Simulation summary

r2SCAN+rVV10 predicts that monoclinic In4Te2S (P2/m) has a crystal density of 5.90 g cm⁻³, a formation energy with respect to competing phases of 28 meV/atom and an atomisation energy per atom of 3.09 eV/atom.